Computed values

binary-encounter-Bethe (BEB) theory on G0W0 levels//ωB97X-D3(BJ) predicts that gaseous Hf(NMe2)3(OSiH3) (name: tris(dimethylamido)(siloxo)hafnium) (remark: not checked against measurements) has a total electron-impact ionization cross section at 70 eV of 36.9 Å², a total electron-impact ionization cross section at 100 eV of 35.8 Å², a total electron-impact ionization cross section at 200 eV of 28.3 Å², a total electron-impact ionization cross section at 500 eV of 16.5 Å² and a total electron-impact ionization cross section at 1000 eV of 10.0 Å².